Simulation summary

Ag1 Ga12 Zn6 (No. 148) | r²SCAN | CIE 1976 lightness 92 | CIE 1976 a* coordinate 0.00 | CIE b* 1 | colour coordinate C* (CIELAB) 1
Rh5 Ta4 Zn1 (No. 123) | r²SCAN | imaginary dielectric function ε_2 (interband only) at 3 eV 17 | imaginary dielectric function ε_2 (interband only) at 5 eV 11
Ni3 Ru1 Y2 (No. 166) | r²SCAN | imaginary dielectric function ε_2 (interband only) at 0.5 eV 84 | imaginary dielectric function ε_2 (interband only) at 0.75 eV 61 | imaginary dielectric function ε_2 (interband only) at 1 eV 57 | imaginary dielectric function ε_2 (interband only) at 1.25 eV 43 | imaginary dielectric function ε_2 (interband only) at 1.5 eV 30 | imaginary dielectric function ε_2 (interband only) at 2 eV 23
In4 Ni1 Pt1 (No. 123) | r²SCAN | formation energy from the elements -0.39 eV/atom
Co3 Rb2 S4 (No. 72) | r²SCAN | C44 17.9 GPa | C55 17.2 GPa | C66 24.9 GPa
Cs2 Eu1 F6 Na1 (No. 225) | r²SCAN | NN Eu–F separation 2.23 Å | NN Na–F separation 2.32 Å | NN Cs–F separation 3.22 Å
Au2 K2 Np1 Se4 (No. 12) | HSE | calculated minimum direct band gap 1.19 eV
Ag5 Ni2 Y4 (No. 10) | r²SCAN | imaginary dielectric function ε_2 (interband only) at 0.5 eV 80 | imaginary dielectric function ε_2 (interband only) at 0.75 eV 41 | imaginary dielectric function ε_2 (interband only) at 1 eV 27 | imaginary dielectric function ε_2 (interband only) at 1.25 eV 25 | imaginary dielectric function ε_2 (interband only) at 1.5 eV 22 | imaginary dielectric function ε_2 (interband only) at 2 eV 15